Computed values

At the r2SCAN+rVV10 level, orthorhombic PdTlPbBi (Cmc2₁) shows a ΔHf of -0.16 eV per atom.
At the r2SCAN meta-GGA level, tetragonal UCoAs₂ (P4/nmm) shows a ΔHf of -0.71 eV per atom.
According to r2SCAN meta-GGA, monoclinic KCuNb₂O₆ (C2/m) has a ΔHf of -2.44 eV per atom.
At the r2SCAN meta-GGA level, NaBiO3 (Cmcm) shows a ΔHf of -1.23 eV per atom.
According to r2SCAN meta-GGA, orthorhombic CsZnVO₄ (Pna2₁) has a ΔHf of -2.32 eV per atom.
At the r2SCAN+rVV10 level, InGaO2Cl2 (P2/c) shows a ΔHf of -1.75 eV per atom.
According to r2SCAN+rVV10, α-strontium uranate has a ΔHf of -3.50 eV per atom. Measurements on it find a formation enthalpy of -1990.3 kJ/mol (α, 298.15 K, solution calorimetry).
According to HSE06+D3, tetragonal indium tellurate (P4₂/mnm) has a ΔHf of -1.46 eV per atom.